Formula & Case & Theory & Remark & Result \\
\hline
Ru(0001) slab with an ordered (2×2) overlayer of O adatoms in threefold hcp positions (¼ monolayer) & C atom (in CH3; bonded to 3 H, and to Ru of the surface; one of 2 alike) of reacted GaMe3 (split into CH3Ga (on Ru) and 2 × CH3 (on Ru)), 0.99 nm⁻² coverage & PBEsol ΔSCF on r2SCAN+rVV10 geometries & not checked against measurements; other products may be lower & core-level C 1s binding-energy shift (relative to C bonded to 3 H and Ga in gaseous GaMe3, after adding the adsorbate-free surface's work function) -1.79 eV \\
non-crystalline SiO$_{2}$ carrying 4.1 OH per nm² of surface & C atom (in C8H20HfO4; bonded to 2 H, O and C; C-O 1.45 Å, C-C 1.51 Å) of reacted Hf(OEt)4 (split into C6H15HfO3 (on O) and C2H5O (on Si)), 0.34 nm⁻² coverage & PBEsol ΔSCF on r2SCAN+rVV10 geometries & not checked against measurements; one small patch, and a learned potential made the glass; the surface is metastable, as it has a lower form; other products may be lower & core-level C 1s binding-energy shift (relative to C bonded to 2 H, O and C in gaseous Hf(OEt)4) 0.31 eV \\
pristine Mo(110) & C atom (bonded to 2 H, C and Al, and to Mo of the surface; one of 3 alike) of intact adsorbed AlEt3, 0.89 nm⁻² coverage & PBEsol ΔSCF on r2SCAN+rVV10 geometries & not checked against measurements; at best metastable, as a reacted form is lower & core-level C 1s binding-energy shift (relative to C bonded to 2 H, C and Al in gaseous AlEt3, after adding the adsorbate-free surface's work function) -1.06 eV \\
bare, unpassivated (0001) surface of the α polymorph of Al$_{2}$O$_{3}$ & C atom (in C2H5Zn; bonded to 2 H, C and Zn) of reacted ZnEt2 (split into C2H5Zn (on O) and C2H5 (on Al)), 0.73 nm⁻² coverage & PBEsol ΔSCF on r2SCAN+rVV10 geometries & not checked against measurements; other products may be lower & core-level C 1s binding-energy shift (relative to C bonded to 2 H, C and Zn in gaseous ZnEt2) -0.64 eV \\
bare monoclinic-phase HfO$_{2}$ ($\bar{1}$11) substrate & C atom (in C5HF6O2; bonded to H and 2 C) of reacted hexafluoroacetylacetone (enol) (split into C5HF6O2 (on Hf) and H (on O)), 0.76 nm⁻² coverage & HSE06 ΔSCF on r2SCAN+rVV10 geometries & not checked against measurements; other products may be lower & core-level C 1s binding-energy shift (relative to C bonded to H and 2 C in gaseous Hhfac) -1.47 eV \\
Ir(111) with a quarter monolayer of O adsorbed at fcc hollows in a (2×2) pattern & C atom (bonded to 2 H, C and S) of intact adsorbed BuSH, 0.98 nm⁻² coverage & r2SCAN ΔSCF on r2SCAN+rVV10 geometries & not checked against measurements & core-level C 1s binding-energy shift (relative to C bonded to 2 H, C and S in gaseous BuSH, after adding the adsorbate-free surface's work function) -0.90 eV; initial-state part of the C 1s shift (relative to C bonded to 2 H, C and S in gaseous BuSH, after adding the adsorbate-free surface's work function) 1.36 eV; final-state (screening) part of the C 1s shift (relative to C bonded to 2 H, C and S in gaseous BuSH, after adding the adsorbate-free surface's work function) -2.26 eV \\
p(2×2) asymmetric-dimer reconstruction of clean Si(100) & C atom (in C2H6N; bonded to 3 H and N; 2.1 Å above the adsorbate-free surface's top heavy atom) of reacted Sn(NMe2)4 (split into C6H18N3Sn (on Si) and C2H6N (on Si)), 0.85 nm⁻² coverage & r2SCAN ΔSCF on r2SCAN+rVV10 geometries & not checked against measurements; other products may be lower & core-level C 1s binding-energy shift (relative to C bonded to 3 H and N in gaseous Sn(NMe2)4) 0.05 eV; initial-state part of the C 1s shift (relative to C bonded to 3 H and N in gaseous Sn(NMe2)4) 1.59 eV; final-state (screening) part of the C 1s shift (relative to C bonded to 3 H and N in gaseous Sn(NMe2)4) -1.54 eV \\
hydroxylated monoclinic ZrO2(-111), with 4.5 bridging OH per nm² & C atom (in C9H17N2O3Zr; bonded to H, 2 C and Zr; C-C 1.39 to 1.41 Å, C-Zr 2.55 Å) of the adsorbed product of the step O-Zr(C5H5)(NMe2)2* + O3 → O-Zr(NMe2)2(C5H5O3)* (earlier: ZrCp(NMe2)3 binds at O-H and loses NMe2 as HNMe2), coverage 0.75 per nm² & r2SCAN ΔSCF on r2SCAN+rVV10 geometries & not checked against measurements; the product may have lower forms & core-level C 1s binding-energy shift (relative to C bonded to H, 2 C and Zr in gaseous ZrCp(NMe2)3) -0.16 eV; initial-state part of the C 1s shift (relative to C bonded to H, 2 C and Zr in gaseous ZrCp(NMe2)3) 0.70 eV; final-state (screening) part of the C 1s shift (relative to C bonded to H, 2 C and Zr in gaseous ZrCp(NMe2)3) -0.86 eV \\